DFT results

compound	space group	case	method	remark	isotropic ⁹¹Zr HFCC [MHz]
monoclinic zirconium dioxide	-	nearest-neighbor Sr_{Zr}–Si_{Zr} pair, charge -1, spin 1/2, about C1 symmetry, nucleus: Zr with 7 O at 2.08 to 2.27 Å, 2.27 Å from the atom with the most spin	DD-PBE0 on HSE06 geometries	this charge is never the stable one; the isotropic part is numerically unsure by about 3 MHz; the isotropic part lacks core polarization	10.0
HfZrO4	Pc	Al on Hf's site next to Sc on Hf's site, polar orthorhombic phase, Hf and Zr in alternate (001) planes, charge -1, spin 1/2, about C1 symmetry, nucleus: Zr with 7 O at 2.02 to 2.33 Å, 2.33 Å from the atom with the most spin	r2SCAN on HSE06 geometries	this charge is never the stable one; the isotropic part is numerically unsure by about 3 MHz; the isotropic part lacks core polarization; in a test radical the isotropic part was over 25% off the all-electron value	3.95